DFT results

When intact adsorbed N2 on adsorbate-free W (110) facet (0.88 nm⁻² coverage) is calculated with r2SCAN on r2SCAN+rVV10 geometries, the work function with the adsorbate present is 4.92 eV.
When Si incorporated on the Sn sublattice in cassiterite (tin(IV) oxide) (BTE-RTA at 300 K, neutral defect density of 1e20 cm^-3) is calculated with HSE06 (partly with r2SCAN force constants) + T-matrix and Boltzmann transport (remark: the same calculation in r2SCAN missed its lab check), the phonon frequency at 50% cumulative lattice thermal conductivity is 2.7 THz and the MFP at the 50% point of the phonon thermal conductivity accumulation function is 88 nm.
When a 2-atom Pt cluster on 4H-SiC(0001), with one H on each top Si atom (lowest form found, including any reaction with the surface) is calculated with HSE06+D3(BJ)//r2SCAN+rVV10 (remark: the same calculation in r2SCAN+rVV10 missed its lab check; it reacts with the surface, and a lower structure may well be missing), the energy gain per atom on clustering of isolated adatoms (positive if clustering is favourable) is 0.36 eV and the average binding energy per atom of the supported cluster, free-atom reference (positive = bound) is 4.44 eV.
When an O atom (bonded to 3 In and 1 Ga at 1.90 to 2.36 Å) in non-crystalline In–Ga–Zn oxide with [In]:[Ga]:[Zn] = 3:1:1 (pristine, quenched model 4) is calculated with r2SCAN with semicore states (remark: such values missed their lab check; a learned potential made the glass), the ¹⁷O quadrupolar coupling constant C_Q is -2.10 MHz.